Calculations on Ca$_2$LaPt$_2$PdCd$_3$ (Amm2, orthorhombic) with HSE06 yield a D(E) averaged from about 0.2 eV below to about 0.2 eV above E$_F$ of 0.414 states/eV per atom.

With HSE06, we obtain for Hf2NiSi2 (C2/m) (-1.2% biaxial strain in the (001) plane) a D(E) averaged from about 0.2 eV below to about 0.2 eV above E$_F$ of 0.379 states/eV per atom, an energy relative to the unstrained structure of 4.340 meV per atom and a mean in-plane stress (negative in compression) of -3.939 GPa.

Calculations on HfZrIr$_2$Co$_2$In$_2$ (P$\bar{4}$m2, tetragonal) (biaxial ε$_∥$ = -0.8%, (001) plane) with PBEsol yield a D(E) averaged from about 0.2 eV below to about 0.2 eV above E$_F$ of 0.402 states/eV per atom, a spin polarization around the Fermi energy of 54.66 %, a largest single-site spin moment (m$_{max}$) of 0.957 μB, a magnetocrystalline anisotropy energy (positive for an easy axis) of -0.059 meV per atom, a uniaxial magnetocrystalline anisotropy constant K$_u$ (positive for easy axis) of -0.593 MJ/m³ and an atomic orbital magnetic moment (most magnetic element) of 0.023 μB.

Calculations on Zr$_2$CoPtCu$_2$Ga$_2$ (P$\bar{4}$m2, tetragonal) with HISS yield a D(E) averaged from about 0.2 eV below to about 0.2 eV above E$_F$ of 0.306 states/eV per atom.